InGaP2 (indium gallium phosphide) (P3m1), -3% (0001) biaxial strain
functional: MACE-MPA-0 (machine-learned potential)
energy difference ΔE with respect to the unstrained lattice: 20.08 meV per atom
average in-plane stress (tensile positive): -4.666 GPa